DFT results

Calculations on tetragonal MoNi9Si2 (P4/mmm, No. 123) with DFT-r2SCAN yield an ε1 at 633 nm of -9.1 and an ε2 at 633 nm of 33.
With r2SCAN+U, we obtain for tetragonal Eu2UF8 (I4/mmm, No. 139) an ε1 at 633 nm of 2.7 and an ε2 at 633 nm of 0.04.